Simulation summary

rhombohedral Sn₂Co₃Se₂ in No. 166 by DFT (r2SCAN) => density of states at the Fermi level 0.31 per eV per atom
MnAuBr6 in C2/m by r²SCAN+U+rVV10 => E_hull 68 meV/atom, density 5.06 g/cc, heat of formation with spin-orbit effects included -0.491 eV atom⁻¹
hexagonal ordered Sr₀.₅Ca₀.₅Pd₂In in No. 187 by DFT (r2SCAN) => volume per atom 22.1 Å^3/atom
BaMg6Zn6 in Immm by DFT (r2SCAN) => electric field gradient (EFG) Vzz at barium nuclei -1.92 ×10²¹ V/m², quadrupole asymmetry parameter for barium 0.54, magnitude of the Ba quadrupole coupling constant 10.9 MHz, highest-frequency Ba NQR line 5.73 MHz
Hf2AuAl3 in R-3m by DFT (r2SCAN) => bulk modulus K 142 GPa
orthorhombic Pd₃Sc₂ in No. 63 by DFT (r2SCAN) => Sc 3d orbital occupancy per atom 1.7, occupied Sc 3d band center relative to the Fermi level -2.42 eV, Pd 4d orbital occupancy per atom 9.3, occupied Pd 4d band center relative to the Fermi level -3.27 eV
monoclinic SbOCl in No. 14 by DFT (r2SCAN) => bulk modulus K 16 GPa
tetragonal InRh₄Mg₂Sc in No. 123 by DFT (r2SCAN) => electric field gradient (EFG) Vzz at scandium nuclei 0.53 ×10²¹ V/m², quadrupole asymmetry parameter for scandium 0.00, magnitude of the Sc quadrupole coupling constant 2.84 MHz, highest-frequency Sc NQR line 0.609 MHz, electric field gradient (EFG) Vzz at rhodium nuclei 2.66 ×10²¹ V/m², quadrupole asymmetry parameter for rhodium 0.84